According to SevenNet-0 (machine-learned potential), In$_2$N$_5$Sc$_2$Y (I4/mmm, tetragonal) has a Hill-averaged shear modulus G$_H$ of 90.12 GPa, a Hill-averaged Young's modulus of 231.3 GPa, a C$_{11}$ of 302.9 GPa, a C$_{12}$ of 103.9 GPa, a C$_{13}$ of 123.0 GPa and a C$_{33}$ of 293.2 GPa.
At the PET-OMAD-S (machine-learned potential) level, rock-salt TiC (Fm-3m) shows a Hill-averaged shear modulus G$_H$ of 157.2 GPa, a Hill-averaged Young's modulus of 396.6 GPa, a C$_{11}$ of 543.1 GPa, a C$_{12}$ of 143.8 GPa, a C$_{44}$ of 133.9 GPa and a VRH Poisson's ratio of 0.261. When it is measured, the shear modulus is 183 GPa (polycrystal, 298 K), the Young's modulus is 460 GPa (293 K), the C11 is 512 GPa (single crystal), the C12 is 113 GPa (cubic, single crystal, 298 K), the C44 is 178 GPa (single crystal, 298 K) and the Poisson's ratio is 0.19 (bulk value).
At the PET-MAD-S 1.6 (machine-learned potential) level, Mg3BN3 (P4/mmm) shows a Hill-averaged shear modulus G$_H$ of 50.08 GPa, a Hill-averaged Young's modulus of 131.7 GPa, a C$_{11}$ of 275.6 GPa, a C$_{12}$ of 26.24 GPa, a C$_{13}$ of 42.78 GPa and a C$_{33}$ of 292.9 GPa.
According to DFT (PBEsol), calcium hafnate (R$\bar{3}$, rhombohedral) has a Hill-averaged shear modulus G$_H$ of 63.30 GPa, a Hill-averaged Young's modulus of 165.2 GPa, an E − E(Imma) of 8.17 meV atom⁻¹, a VRH Poisson's ratio of 0.304 and a longitudinal sound speed in the polycrystalline material of 5.813 km s⁻¹.
According to PET-OMat-S+D3(BJ) (machine-learned potential), AlIn$_3$P$_2$Sb$_2$ (Pmm2, orthorhombic) has a Hill-averaged shear modulus G$_H$ of 24.65 GPa, a Hill-averaged Young's modulus of 64.27 GPa, a VRH Poisson's ratio of 0.303, a Vickers hardness predicted by an empirical model of 3.723 GPa, a longitudinal sound speed in the polycrystalline material of 4.208 km s⁻¹ and a polycrystalline transverse sound velocity of 2.235 km s⁻¹.
According to PET-OMat-S (machine-learned potential), InLuN$_4$Sc$_2$ (Pmmm, orthorhombic) has a Hill-averaged shear modulus G$_H$ of 117.8 GPa, a Hill-averaged Young's modulus of 290.4 GPa, a VRH Poisson's ratio of 0.233, a longitudinal sound speed in the polycrystalline material of 6.814 km s⁻¹, a polycrystalline transverse sound velocity of 4.019 km s⁻¹ and a Debye temperature from elastic wave velocities of 572.7 K.
At the PET-MAD-S 1.6 (machine-learned potential) level, BrCsF$_2$ (Pnnm, orthorhombic) shows a Hill-averaged shear modulus G$_H$ of 5.79 GPa, a Hill-averaged Young's modulus of 14.86 GPa, a maximum phonon frequency at Γ (simulation cell) of 465.0 cm⁻¹, a VRH Poisson's ratio of 0.283, a longitudinal sound speed in the polycrystalline material of 2.265 km s⁻¹ and a polycrystalline transverse sound velocity of 1.246 km s⁻¹.
According to PET-OMAD-S (machine-learned potential), Ta3Rh (Pm-3n) has a Hill-averaged shear modulus G$_H$ of 102.1 GPa, a Hill-averaged Young's modulus of 263.5 GPa, a C$_{11}$ of 401.0 GPa, a C$_{12}$ of 114.3 GPa, a C$_{44}$ of 81.12 GPa and a VRH Poisson's ratio of 0.291.
According to PET-OMat-S (machine-learned potential), Br$_4$CsMgRb (I4mm, tetragonal) has a Hill-averaged shear modulus G$_H$ of 6.70 GPa, a Hill-averaged Young's modulus of 17.39 GPa, a C$_{11}$ of 27.32 GPa, a C$_{12}$ of 7.84 GPa, a C$_{13}$ of 8.12 GPa and a C$_{33}$ of 26.58 GPa.
According to DFT (PBEsol), Be$_2$CaP$_2$ (P$\bar{3}$m1, trigonal) has a Hill-averaged shear modulus G$_H$ of 61.76 GPa, a Hill-averaged Young's modulus of 149.4 GPa, a C$_{11}$ of 186.1 GPa, a C$_{12}$ of 34.97 GPa and a C$_{13}$ of 38.27 GPa.
At the DFT (PBEsol) level, PdSr$_2$ (I4/mmm, tetragonal) shows a Hill-averaged shear modulus G$_H$ of 12.77 GPa, a Hill-averaged Young's modulus of 32.66 GPa, a C$_{11}$ of 59.51 GPa, a C$_{12}$ of 9.92 GPa, a C$_{13}$ of 12.20 GPa and a C$_{33}$ of 37.73 GPa.
According to DFT (PBEsol), Ag$_2$GeHgSSe$_3$ (Cm, monoclinic) has a Hill-averaged shear modulus G$_H$ of 14.93 GPa, a Hill-averaged Young's modulus of 40.91 GPa, a VRH Poisson's ratio of 0.370, a longitudinal sound speed in the polycrystalline material of 3.383 km s⁻¹, a polycrystalline transverse sound velocity of 1.536 km s⁻¹ and a Debye temperature from elastic wave velocities of 176.7 K.
At the SevenNet-l3i5 (machine-learned potential) level, AuO$_2$Rb$_5$Te (P4/mmm, tetragonal) shows a Hill-averaged shear modulus G$_H$ of 8.23 GPa, a Hill-averaged Young's modulus of 21.67 GPa, a C$_{11}$ of 33.98 GPa, a C$_{12}$ of 8.10 GPa, a C$_{13}$ of 12.15 GPa and a C$_{33}$ of 47.87 GPa.
At the PET-OMAD-S (machine-learned potential) level, Hg3ZnSeTe3 (Pmm2) shows a Hill-averaged shear modulus G$_H$ of 14.13 GPa, a Hill-averaged Young's modulus of 38.33 GPa, a VRH Poisson's ratio of 0.356, a longitudinal sound speed in the polycrystalline material of 2.910 km s⁻¹, a polycrystalline transverse sound velocity of 1.376 km s⁻¹ and a Debye temperature from elastic wave velocities of 146.1 K.
At the MACE-MPA-0 (machine-learned potential) level, MgRh2Si (P4/mmm) shows a Hill-averaged shear modulus G$_H$ of 65.19 GPa, a Hill-averaged Young's modulus of 172.1 GPa, a C$_{11}$ of 291.4 GPa, a C$_{12}$ of 116.7 GPa, a C$_{13}$ of 124.2 GPa and a C$_{33}$ of 170.6 GPa.
According to PET-MAD-S 1.6 (machine-learned potential), Al$_4$InN$_5$ (Imm2, orthorhombic) has a Hill-averaged shear modulus G$_H$ of 113.1 GPa, a Hill-averaged Young's modulus of 282.2 GPa, a VRH Poisson's ratio of 0.248, a Vickers hardness predicted by an empirical model of 17.07 GPa, a longitudinal sound speed in the polycrystalline material of 8.871 km s⁻¹ and a polycrystalline transverse sound velocity of 5.135 km s⁻¹.
According to DFT (PBEsol), Ba2MgB2O6 (R-3m) has a Hill-averaged shear modulus G$_H$ of 21.89 GPa, a Hill-averaged Young's modulus of 61.20 GPa, a C$_{11}$ of 231.0 GPa, a C$_{12}$ of 113.7 GPa and a C$_{13}$ of 48.34 GPa.
At the MACE-MPA-0 (machine-learned potential) level, Mg$_2$STe$_3$Zn$_2$ (Cm, monoclinic) shows a Hill-averaged shear modulus G$_H$ of 17.40 GPa, a Hill-averaged Young's modulus of 45.93 GPa, a VRH Poisson's ratio of 0.320, a longitudinal sound speed in the polycrystalline material of 3.953 km s⁻¹, a polycrystalline transverse sound velocity of 2.036 km s⁻¹ and a Debye temperature from elastic wave velocities of 220.0 K.
At the DFT (PBEsol) level, Al$_3$As$_5$In$_3$Sb (Cm, monoclinic) shows a Hill-averaged shear modulus G$_H$ of 27.91 GPa, a Hill-averaged Young's modulus of 71.58 GPa, a maximum phonon frequency at Γ (simulation cell) of 356.3 cm⁻¹, an alloy formation enthalpy from the Cm parent compounds In$_6$SbAs$_5$ and Al$_6$SbAs$_5$ of -2.760 meV atom⁻¹, a VRH Poisson's ratio of 0.282 and a Vickers hardness predicted by an empirical model of 4.214 GPa.
At the MACE-MPA-0 (machine-learned potential) level, Al$_3$Ge$_2$PdY$_3$ (P$\bar{6}$2m, hexagonal) shows a Hill-averaged shear modulus G$_H$ of 45.01 GPa, a Hill-averaged Young's modulus of 114.0 GPa, a C$_{11}$ of 115.4 GPa, a C$_{12}$ of 54.91 GPa, a C$_{13}$ of 57.78 GPa and a C$_{33}$ of 170.9 GPa.
At the PET-OMAD-S (machine-learned potential) level, Al4GaNAs4 (I-4) shows a Hill-averaged shear modulus G$_H$ of 45.75 GPa, a Hill-averaged Young's modulus of 116.1 GPa, a C$_{11}$ of 133.9 GPa, a C$_{12}$ of 52.37 GPa, a C$_{13}$ of 64.33 GPa and a C$_{33}$ of 123.8 GPa.
According to SevenNet-l3i5 (machine-learned potential), NiSiY (P$\bar{6}$m2, hexagonal) (remark: doubtful: it relaxed to a cell whose proportions differ from the given one's by over 8%) has a Hill-averaged shear modulus G$_H$ of 34.96 GPa, a Hill-averaged Young's modulus of 93.94 GPa, a C$_{11}$ of 179.7 GPa, a C$_{12}$ of 98.47 GPa, a C$_{13}$ of 86.93 GPa and a C$_{33}$ of 89.90 GPa.
At the PET-OMat-S (machine-learned potential) level, C$_6$Si$_5$Ti (P3m1, trigonal) shows a Hill-averaged shear modulus G$_H$ of 125.2 GPa, a Hill-averaged Young's modulus of 309.4 GPa, a C$_{11}$ of 417.1 GPa, a C$_{12}$ of 101.2 GPa, a C$_{13}$ of 68.10 GPa and a C$_{33}$ of 444.3 GPa.
According to DFT (PBEsol), In$_2$P$_2$Sr (R$\bar{3}$m, rhombohedral) has a Hill-averaged shear modulus G$_H$ of 35.28 GPa, a Hill-averaged Young's modulus of 87.50 GPa, a C$_{11}$ of 111.0 GPa, a C$_{12}$ of 25.89 GPa and a C$_{13}$ of 32.00 GPa.
According to SevenNet-0+D3(BJ) (machine-learned potential), In$_2$N$_6$Sc$_3$Y (P2/m, monoclinic) has a Hill-averaged shear modulus G$_H$ of 95.28 GPa, a Hill-averaged Young's modulus of 244.5 GPa, a VRH Poisson's ratio of 0.283, a longitudinal sound speed in the polycrystalline material of 7.200 km s⁻¹, a polycrystalline transverse sound velocity of 3.959 km s⁻¹ and a Debye temperature from elastic wave velocities of 570.2 K.
According to DFT (PBEsol), CdZnGeSe4 (I-4) has a Hill-averaged shear modulus G$_H$ of 18.57 GPa, a Hill-averaged Young's modulus of 48.05 GPa, a C$_{11}$ of 62.89 GPa, a C$_{12}$ of 44.04 GPa and a C$_{13}$ of 25.97 GPa.
According to DFT (PBEsol), AlBiMg$_2$O$_6$ (R3, rhombohedral) has a Hill-averaged shear modulus G$_H$ of 83.43 GPa, a Hill-averaged Young's modulus of 210.7 GPa, a C$_{11}$ of 293.6 GPa, a C$_{12}$ of 114.8 GPa and a C$_{13}$ of 74.91 GPa.
According to DFT (PBEsol), AgTe$_2$Y (P$\bar{3}$m1, trigonal) has a Hill-averaged shear modulus G$_H$ of 22.84 GPa, a Hill-averaged Young's modulus of 60.58 GPa, a C$_{11}$ of 86.33 GPa, a C$_{12}$ of 41.13 GPa and a C$_{13}$ of 42.60 GPa.
At the PET-OMat-S (machine-learned potential) level, MnO$_6$PdSr$_4$ (C2/m, monoclinic) shows a Hill-averaged shear modulus G$_H$ of 52.62 GPa, a Hill-averaged Young's modulus of 133.0 GPa, a maximum phonon frequency at Γ (simulation cell) of 565.1 cm⁻¹, a VRH Poisson's ratio of 0.264, a longitudinal sound speed in the polycrystalline material of 5.514 km s⁻¹ and a polycrystalline transverse sound velocity of 3.124 km s⁻¹.
According to PET-MAD-S 1.6 (machine-learned potential), In3GaAlP5 (R3m) has a Hill-averaged shear modulus G$_H$ of 36.06 GPa, a Hill-averaged Young's modulus of 92.26 GPa, a C$_{11}$ of 123.3 GPa, a C$_{12}$ of 45.97 GPa, a C$_{13}$ of 37.08 GPa and a C$_{33}$ of 140.0 GPa.
At the MACE-MPA-0 (machine-learned potential) level, AsLa$_2$Pt$_2$Sb (C2/m, monoclinic) shows a Hill-averaged shear modulus G$_H$ of 31.94 GPa, a Hill-averaged Young's modulus of 85.42 GPa, a maximum phonon frequency at Γ (simulation cell) of 197.2 cm⁻¹, a VRH Poisson's ratio of 0.337, a longitudinal sound speed in the polycrystalline material of 3.651 km s⁻¹ and a polycrystalline transverse sound velocity of 1.809 km s⁻¹.
At the HSE06 hybrid DFT level, LaO$_8$V$_2$Y (I$\bar{4}$m2, tetragonal) shows a Hill-averaged shear modulus G$_H$ of 44.07 GPa, a Hill-averaged Young's modulus of 118.1 GPa, a maximum phonon frequency at Γ (simulation cell) of 931.1 cm⁻¹, an alloy formation enthalpy from the I41/amd parent compounds LaVO$_4$ and YVO$_4$ of 17.54 meV atom⁻¹, a VRH Poisson's ratio of 0.340 and a longitudinal sound speed in the polycrystalline material of 6.378 km s⁻¹.